First-principles data

At the HSE06 on r2SCAN geometries level, an O atom (bonded to 2 In and 1 Ga; 3.04 Å from the defect) at interstitial H (charge -1; as H on metal; nearest metals Zn at 1.6 Å, Zn at 1.7 Å, In at 3.2 Å, In at 3.4 Å and Zn at 3.4 Å) in amorphous InGaZnO4 of low density (5.53 g/cm³) (remark: such values missed their lab check; a learned potential made the glass; usually not the lowest form at this charge) shows a quadrupole coupling C_Q of ¹⁷O of 5.44 MHz.